Simulation summary

crystal, symmetry, method, modulus of rigidity (G) [GPa], elastic modulus [GPa]
BaGa4O7, P63/m, DFT (r2SCAN), 70, 183
Fe6GaAl, Cmmm, DFT (r2SCAN), 55, 149
HgZrO3, Pnma, DFT (r2SCAN), 65, 172
Mg3HfTi5O3N6, C2/m, DFT (r2SCAN), 165, 402
PdSiTe2, I-42d, DFT (r2SCAN), 22, 58
CaFe2Al3, P6/mmm, DFT (r2SCAN), 64, 154
LaNi2Si2, I4/mmm, DFT (r2SCAN), 64, 164
DyHoErYO6, Ibca, DFT (r2SCAN), 69, 180